Computed values

At the HSE06 hybrid DFT level, an antimony atom occupying a nitrogen lattice site (Sb(N)) in wurtzite aluminum nitride [No. 186] (in its lowest form at each charge) (remark: not checked against measurements) shows a CTL (+1/0) referenced to the valence band edge, cell volume changed hydrostatically by -1.5% of 2.028 eV, a CTL (+1/0) referenced to the valence band edge, cell volume changed hydrostatically by +1.5% of 1.962 eV, a defect level E(+1/0) − E_v, (001) biaxial strain of -2% of 2.023 eV, a defect level E(+1/0) − E_v, (001) biaxial strain of +2% of 1.907 eV, a Fermi level above E_V at which the stable charge state changes between +1 and 0, for the lowest-energy defect orientation at -1% strain under uniaxial stress along [100] of 2.008 eV and a Fermi level above E_V at which the stable charge state changes between +1 and 0, for the lowest-energy defect orientation at +1% strain under uniaxial stress along [100] of 1.980 eV.

At the HSE06 hybrid DFT level, As on Si's site next to Zn on Si's site in diamond cubic Si [Fd-3m] (in its lowest form at each charge) shows a CTL (0/-1) referenced to the valence band edge, cell volume changed hydrostatically by -1.5% of 0.322 eV, a CTL (0/-1) referenced to the valence band edge, cell volume changed hydrostatically by +1.5% of 0.335 eV, a defect level (0/-1) above E_v with -2% biaxial strain in the (001) plane, in the energetically preferred orientation of 0.311 eV, a defect level (0/-1) above E_v with +2% biaxial strain in the (001) plane, in the energetically preferred orientation of 0.238 eV, a Fermi level above E_V at which the stable charge state changes between 0 and -1, for the lowest-energy defect orientation at -1% strain under uniaxial stress along [110] of 0.308 eV and a Fermi level above E_V at which the stable charge state changes between 0 and -1, for the lowest-energy defect orientation at +1% strain under uniaxial stress along [110] of 0.319 eV.

According to HSE06 hybrid DFT, C on O's site next to interstitial Li in monoclinic HfO2 [P21/c] (in its lowest form at each charge) (remark: the supercell may bias an open shell's anisotropy; not checked against measurements) has a CTL (+1/0) referenced to the valence band edge, cell volume changed hydrostatically by -1.5% of 2.610 eV, a CTL (+1/0) referenced to the valence band edge, cell volume changed hydrostatically by +1.5% of 2.711 eV, a defect level E(+1/0) − E_v, (001) biaxial strain of -2% of 2.877 eV, a defect level E(+1/0) − E_v, (001) biaxial strain of +2% of 2.472 eV, a CTL (+1/0) referenced to the valence band edge at -1% strain, uniaxial loading along [100] of 2.748 eV and a CTL (+1/0) referenced to the valence band edge at +1% strain, uniaxial loading along [100] of 2.553 eV.

At the HSE06 hybrid DFT level, the hydrogen–oxygen complex (H(i)–O(i)) in beta-gallium oxide (in its lowest form at each charge) (remark: the pair may not be bound; the supercell may bias an open shell's anisotropy; not checked against measurements) shows a CTL (+2/+1) referenced to the valence band edge, cell volume changed hydrostatically by -1.5% of 0.863 eV, a CTL (+2/+1) referenced to the valence band edge, cell volume changed hydrostatically by +1.5% of 0.912 eV, a defect level E(+2/+1) − E_v, (001) biaxial strain of -2% of 0.876 eV, a defect level E(+2/+1) − E_v, (001) biaxial strain of +2% of 0.772 eV, a CTL (+2/+1) referenced to the valence band edge at -1% strain, uniaxial loading along [100] of 0.870 eV and a CTL (+2/+1) referenced to the valence band edge at +1% strain, uniaxial loading along [100] of 0.897 eV.